## NiCaAs (space group P-6m2, #187)
r2SCAN results
density of states at the Fermi level: 0.56 per eV per atom

## Pd3NiTi2HfAs4 (space group Pm, #6)
r2SCAN results
density of states at the Fermi level: 0.21 per eV per atom

## RuPd7 (space group Fm-3m)
r2SCAN results
density of states at the Fermi level: 1.34 per eV per atom

## La3CaGe2 (space group Pmc2_1, #26)
r2SCAN results
density of states at the Fermi level: 0.46 per eV per atom

## AlIn4S6 (space group Cc, #9)
r²SCAN+rVV10 results
density of states at the Fermi level: 0.15 per eV per atom

## Ga2Y5B8 (space group P4/mbm, #127)
r2SCAN results
density of states at the Fermi level: 0.41 per eV per atom

## Ga3In2 (space group R-3m, #166)
r2SCAN results
density of states at the Fermi level: 0.40 per eV per atom

## Bi4In2LaBa2 (space group C2/m, #12)
r²SCAN+rVV10 results
density of states at the Fermi level: 0.38 per eV per atom

## Co2Mn (space group I4/mmm, #139)
r2SCAN results
density of states at the Fermi level: 0.34 per eV per atom

## PtPdRuNb (space group Pmmm, #47)
r2SCAN results
density of states at the Fermi level: 0.73 per eV per atom

## In4AgBa5 (space group P4/mmm, #123)
r2SCAN results
density of states at the Fermi level: 0.67 per eV per atom

## Au5La (space group F-43m, #216)
r2SCAN results
density of states at the Fermi level: 0.51 per eV per atom

## L10 NiFe
r2SCAN results
density of states at the Fermi level: 0.61 per eV per atom

## SnAu2Ca2 (space group P4/mbm, #127)
r2SCAN results
density of states at the Fermi level: 0.35 per eV per atom

## InIr2Ba2 (space group Immm, #71)
r2SCAN results
density of states at the Fermi level: 0.45 per eV per atom

## PaSc2Fe2 (space group Immm)
r2SCAN results
density of states at the Fermi level: 0.56 per eV per atom

## Ni3Pt13 (space group Amm2)
r2SCAN results
density of states at the Fermi level: 1.11 per eV per atom

## Sn3Cu3S8 (space group R-3m, #166)
r2SCAN results
density of states at the Fermi level: 0.25 per eV per atom

## RbZn3C4O12 (space group R32, #155)
r2SCAN results
density of states at the Fermi level: 0.29 per eV per atom

## Pt3MnCa2 (space group R-3m, #166)
r2SCAN results
density of states at the Fermi level: 0.42 per eV per atom

## MnBi3Se6 (space group P2_1/m, #11)
r²SCAN+rVV10 results
density of states at the Fermi level: 0.33 per eV per atom

## Hf2MnTl3Se6 (space group C2/m, #12)
r²SCAN+rVV10 results
density of states at the Fermi level: 0.31 per eV per atom

## InAc2CaN (space group P4/mmm, #123)
r²SCAN+rVV10 results
density of states at the Fermi level: 0.18 per eV per atom

## BiPd2Ca6 (space group Immm, #71)
r2SCAN results
density of states at the Fermi level: 0.58 per eV per atom

## Eu3BeO5 (space group Pnma)
r2SCAN results
density of states at the Fermi level: 1.23 per eV per atom

## RhLaC2 (space group P4_1, #76)
r2SCAN results
density of states at the Fermi level: 0.063 per eV per atom

## Cu2Sr3Si2 (space group C2/m, #12)
r2SCAN results
density of states at the Fermi level: 0.54 per eV per atom

## AuPt2Y (space group I4/mmm, #139)
r2SCAN results
density of states at the Fermi level: 0.30 per eV per atom

## NiBa2Si3 (space group P-62m, #189)
r2SCAN results
density of states at the Fermi level: 0.43 per eV per atom

## Pd4Ti3Sb4 (space group Pm, #6)
r2SCAN results
density of states at the Fermi level: 0.27 per eV per atom

## Ca5Pt2Ge (space group I4/mcm)
r2SCAN results
density of states at the Fermi level: 0.55 per eV per atom

## Cs8Ga11 (space group R-3c)
r2SCAN results
density of states at the Fermi level: 0.020 per eV per atom